An O atom (bonded to 1 In and 2 Ga; 3.74 Å from the defect) at interstitial H (charge -1; as a hydroxyl; nearest metals Ga at 2.4 Å, Ga at 2.7 Å, In at 2.7 Å, Ga at 2.8 Å and In at 3.2 Å) in amorphous InGaO_x (In/Ga = 1/5) was studied in r2SCAN meta-GGA (remark: not checked against measurements; a learned potential made the glass; it may ionize in a larger cell; metals trap two of the electrons, and in HSE06 such forms are almost never as stable as charge +1; without the cell's charged background, about 0.2 eV higher per unit of positive charge; with the core hole its sign may differ), where its initial-state O 1s binding-energy shift (relative to its element's mean in the defect-free film) equals 0.04 eV and its initial-state O 1s binding-energy shift (relative to the same atom without the defect) equals -0.08 eV.
Within HSE06 ΔSCF on r2SCAN+rVV10 geometries, a Cl atom (bonded to Nb, and to Hf of the surface; Cl-Nb 2.58 Å, Cl-surface Hf 2.81 Å) of intact adsorbed NbCl5 on hydroxylated monoclinic HfO$_2$(-111) surface (2.3 terminal OH/nm², 2.3 bridging OH/nm²) (adsorption density 0.76 nm⁻²) (remark: its lab check passed, but had no case like this; a bond of the surface opens) is found to have a core-level Cl 2p3/2 binding energy (from the vacuum level of the adsorbate-free surface, calibrated to one measured line) of 203.71 eV.